First-principles data

LiNi$_2$Si, (110)-oriented slab, roughly 10 Å in thickness, outermost Li sites occupied by Cd | r²SCAN | WF 4.23 eV
ilmenite zinc metastannate, (10$\bar{1}$1) surface plane, thickness t = 4.4 Å | HSE06 | ionization potential 7.90 eV
HfTiGaC in #164 | r²SCAN | a-axis lattice constant 3.184 Å | c-axis length 13.63 Å
La2Al2Ge in Cmcm | r²SCAN | a-axis lattice constant 4.164 Å | b-axis length 27.00 Å | c-axis length 4.608 Å
CdHgZnS$_3$ in #25, In-for-Zn substitution (In$_\text{Zn}$) (site 2 of 2), 1 of 4 replaced | AM05 (remark: doubtful: it includes the strain energy of another functional's geometry) | energy of substitution 0.98 eV
Pt$_3$Ni$_5$ in #123, (110) surface plane, thickness t = 5.6 Å | r²SCAN | total magnetic moment per atom 0.74 μB/atom
t-zirconia | HSE06 | calculated largest E$_g$ near the Fermi energy 5.739 eV | calculated gap between the highest occupied and lowest unoccupied levels 5.739 eV; vs experiment: band gap = 5.8 eV (tetragonal)
silver tricyanomethanide in #46, Br-for-Ag substitution (Br$_\text{Ag}$), 1 of 4 replaced | vdW-DF-cx | energy of substitution 0.45 eV
Cd2HgSeTe2 in Cm, (010) surface, 6.8 Å film | LDA | calculated bandgap energy 1.21 eV
IrCo$_4$Pt in #164 | PBEsol | average volume per atom 12.1 Å^3/atom
PtPd$_2$Ni$_5$Si$_4$ in #6, Ga-for-Si substitution (Ga$_\text{Si}$) (next to 5 Ni, 2 Pd and 2 Pt), 1 of 8 replaced | HSE06 | energy of substitution 0.31 eV
TiRh$_5$Zn$_2$ in #139, neutral Ti antisite on the Zn site (Ti$_\text{Zn}$), 32-atom simulation cell, with respect to the elemental phases | r²SCAN | ΔE$_f$ -1.16 eV
ZrTiI$_4$, two-dimensional crystal | HSE06 | EA 3.70 eV
pyrochlore-type indium disilicate, Ir-for-In substitution (Ir$_\text{In}$), 1 of 8 replaced | vdW-DF3-opt1 (remark: doubtful: it includes the strain energy of another functional's geometry) | energy of substitution 3.74 eV
paramontroseite vanadium dioxide in #62, Bi-for-vanadium substitution (Bi$_\text{V}$), 1 of 8 replaced | r²SCAN | a-axis lattice constant 10.02 Å | b-axis length 2.902 Å | c-axis length 4.953 Å | avg. dopant–NN distance (6 neighbors) 2.345 Å | per-atom volume change ΔV/V$_0$ 11.71 %
β-polonium, (0001) surface plane, thickness t = 12.6 Å | HSE12 | calculated bandgap energy 0.00 eV; vs experiment: bulk Po (β, simple rhombohedral, R-3m): band gap = 0 eV (metallic, no gap)
tungsten digermanide in #180 | PBEsol | average volume per atom 15.0 Å^3/atom
indium monotelluride in #225, Sb-for-In substitution (Sb$_\text{In}$), doped with 12.5% antimony | LAK (remark: doubtful: the k-mesh, or the interpolation on it, may be too coarse) | near-Fermi-level density of states (DOS, window half-width ≈ 0.4 eV) 0.449 states/eV per atom
Ag9Cu in P4/m, (101) surface, 10.1 Å film | HSE06 | WF 3.94 eV
Ba$_4$SnTe$_3$S$_{12}$ in #6 | HSEsol | threshold energy for strong absorption (10 per micrometer) 2.469 eV
Sn$_2$GeSi$_2$C in #8 | r²SCAN | formation energy 0.44 eV per atom
Y$_2$ScCu$_3$ in #123 | r2SCAN+rVV10 | near-Fermi-level density of states (DOS, window half-width ≈ 0.4 eV) 0.665 states/eV per atom
Mo$_3$Al$_8$ in #12, Au-for-Al substitution (Au$_\text{Al}$) (site 4 of 4), 1 of 24 replaced | r2SCAN+SOC | near-Fermi-level density of states (DOS, window half-width ≈ 0.4 eV) 0.286 states/eV per atom
Cd$_2$Zn$_4$S$_5$Te in #143 | PBEsol | formation energy -0.67 eV per atom